HSE06 + SOC run on In0.1875Ga0.8125As/In0.3125Al0.6875As interface, (001) orientation, at the in-plane lattice constant of GaAs finished: CBM of the second layer relative to the first layer = 0.403 eV, VBM of the first layer relative to the second layer = 0.316 eV, calculated bandgap of the first layer = 1.03 eV, calculated bandgap of the second layer = 1.75 eV
HSE06 + SOC run on In0.8125Ga0.1875As/In0.125Al0.875As0.4375Sb0.5625 interface, (001) orientation, at the in-plane lattice constant of In0.75Al0.25As finished: CBM of the second layer relative to the first layer = 1.14 eV, VBM of the first layer relative to the second layer = -0.0396 eV, calculated bandgap of the first layer = 0.406 eV, calculated bandgap of the second layer = 1.51 eV
HSE06 + SOC run on In0.125Ga0.875As0.125Sb0.875/In0.5625Al0.4375As on GaSb(110) finished: CBM of the second layer relative to the first layer = -0.389 eV, VBM of the first layer relative to the second layer = 0.684 eV, calculated bandgap of the first layer = 0.393 eV, calculated bandgap of the second layer = 0.687 eV
HSE06 + SOC run on InAs/In0.1875Al0.8125As0.8125Sb0.1875 on InP(001) finished: CBM of the second layer relative to the first layer = 1.04 eV, VBM of the first layer relative to the second layer = 0.334 eV, calculated bandgap of the first layer = 0.319 eV, calculated bandgap of the second layer = 1.69 eV